Calculated properties

At the ωB97M-V//r2SCAN+rVV10 level, the reaction RuH(PhEt)* + H2 → RuH2(PhEt·H)* on Si(100)-(2×1), with one H on each dimer atom, carrying the product of Ru(PhEt)(Et-chd) → Ru(PhEt)* + Et-chd (1.18 nm² surface unit cell) (remark: not checked against measurements; the path runs on past a lower product; the precursor's own reaction is doubtful) shows a final-state energy with products adsorbed, relative to reactants at infinite separation of 1.13 eV.
At the r2SCAN+rVV10 level, the reaction O-[C3H9Si]* + Ni(dmap)2 → O-Ni(dmap)* + [C3H9Si]dmap (Ni(dmap)2 = bis(1-dimethylamino-2-propoxo)nickel) at a full inhibitor layer of (dimethylamino)trimethylsilane (bound by SiMe3(NMe2) + H* → SiC3H9* + C2H7N; 2.8 per nm²), less one molecule per cell, on amorphous SiO2 with 4.1 OH per 100 Å² of surface (1.45 nm² surface unit cell) (remark: one patch of a glass that a learned potential made; the slab has a lower form) shows a qB(reacting Si, TS) from Bader charge analysis of 2.97 e and a qB(reacting Ni, TS) from Bader charge analysis of 0.96 e.